{"compound": "CdP2", "space_group": "I4122", "system": "on the lattice of CdAs2", "experiment": "unstrained CdP2 (phase not stated): band gap = 1.93 eV (approximate)", "method": "PBE", "theoretical band-gap energy [eV]": 0.21}
{"compound": "trigonal ordered Ge0.5Si0.5C", "space_group": "P3m1, #156", "system": "(0001)-plane biaxial strain: +2%", "method": "r²SCAN", "E_strain [meV atom⁻¹]": 15.01, "mean biaxial stress (tension positive) [GPa]": 10.39}
{"compound": "In3GaSe6", "space_group": "R3", "method": "PBE", "mean atomic volume [Å³ per atom]": 25.5}
{"compound": "rhombohedral BiFeO3", "space_group": "R3c, #161", "system": "(0001)-plane biaxial strain: +1%", "experiment": "BiFeO3 (perovskite): saturation moment per atom = 0.01 μB (in a saturating field, 5 K, weak ferromagnetism of canted antiferromagnet, epitaxial film, SQUID magnetometry)", "method": "LDA+U", "remark": "not the ground state", "net spin moment [μB per atom]": 1.00}
{"compound": "monoclinic La5N4Sb", "space_group": "C2/m, #12", "system": "(010)-plane biaxial strain: -1.5%", "method": "PET-OMat-S (machine-learned potential)", "mean atomic volume [Å³ per atom]": 22.3}
{"compound": "tetragonal SnHfO4", "space_group": "P-42_1m, #113", "method": "PBEsol", "mean atomic volume [Å³ per atom]": 12.4}
{"compound": "GeSe", "system": "nanosheet, in-plane εxx = εyy = +1.5%", "method": "HSE06@PBE", "CBM depth below vacuum [eV]": 3.26}
{"compound": "orthorhombic Ba3ZrTi2O9", "space_group": "Pmm2, #25", "system": "+3.6% biaxial (001) strain at constant perpendicular cell length", "method": "LDA", "conduction-band effective mass [m_0]": 0.72}